First-principles data

Calculations on a (11-20) film of GeTe (about 8 Å thick, with Cd for the outermost Ge) with r2SCAN+rVV10 yield a CBM depth below vacuum of 4.33 eV.
Calculations on fluorite-type SrCl2 (space group Fm-3m) with HSE06 yield a theoretical width of the largest electronic gap close to E_F of 6.770 eV and a theoretical energy separation between the highest filled and lowest empty states of 6.770 eV. Experimentally, it has a band gap of 7.5 eV.